Task: estimate the r2SCAN+rVV10 result for MoV₂Se₆ in P3m1, no. 156 (remark: the magnetic order is undecided).
Answer: magnetization M 0.0 Bohr magnetons per atom